Calculated properties

SnSi2Ge3 (P3m1) (+3% biaxial strain in the (0001) plane) was studied in DFT-PBE, where its volume equals 25.9 Å3/atom. Ge4C (Imma) was studied in PET-MAD-S 1.6 (machine-learned potential), where its volume equals 18.6 Å3/atom. Within PET-OMat-S (machine-learned potential), Li4GeSiSe6 (Cm) is found to have a volume of 24.0 Å3/atom. Within DFT-PBEsol, Si2GeO6 (C2, No. 5) (+2.25% isotropic strain within the (001) plane) is found to have a volume of 13.6 Å3/atom.